Simulation summary

SiO2(101) (α-cristobalite, 4.9 single silanols/nm²), reaction O-Zr(NMe2)3* + H2S → O-Zr(NMe2)2(SH)* + HNMe2 (co-reactant's ligand exchange; following O-H* + Zr(NMe2)4 → O-Zr(NMe2)3* + HNMe2; the grafted Zr is bonded to one O and one OH of the surface), computational cell spanning 1.63 nm^2
functional: transition-state theory on r2SCAN+rVV10
remark: this method missed its lab check on barriers; the products lie above the transition state; the starting surface has a lower form
log10 of the reaction rate per free site (s⁻¹) from the gas phase at 1 Torr and 200 °C: 4.8
log10 of the reaction rate per free site (s⁻¹) from the gas phase at 1 Torr and 300 °C: 4.3
log10 of the reaction rate per free site (s⁻¹) from the gas phase at 1 Torr and 400 °C: 4.0
decadic logarithm of the unimolecular rate constant (s⁻¹) for reaction of the adsorbed complex at 100 °C: 10.0
decadic logarithm of the unimolecular rate constant (s⁻¹) for reaction of the adsorbed complex at 200 °C: 10.4
decadic logarithm of the unimolecular rate constant (s⁻¹) for reaction of the adsorbed complex at 300 °C: 10.7

β-Si3N4(0001) terminated with 6.0 NH2 and 6.0 NH groups per nm², reaction N-WCl4* + N2H4 → N-WCl3(NHNH2)* + HCl (co-reactant's ligand exchange; following N-H* + WCl5 → N-WCl4* + HCl; the grafted W is bonded to one N of the surface; one surface proton has also moved), 1.50 nm² simulation cell
functional: transition-state theory on ωB97M-V//r2SCAN+rVV10
remark: r2SCAN+rVV10 missed its lab check on barriers; a lower path may exist; the products lie above the transition state
log10 of the reaction rate per free site in s⁻¹ from the gas at 1 Torr and 200 °C: 0.8
log10 of the reaction rate per free site in s⁻¹ from the gas at 1 Torr and 300 °C: 1.0
log10 of the reaction rate per free site in s⁻¹ from the gas at 1 Torr and 400 °C: 1.2
log k (base 10, s⁻¹) referenced to the adsorbed state, T = 100 °C: -1.4
log k (base 10, s⁻¹) referenced to the adsorbed state, T = 200 °C: 1.7
log k (base 10, s⁻¹) referenced to the adsorbed state, T = 300 °C: 3.8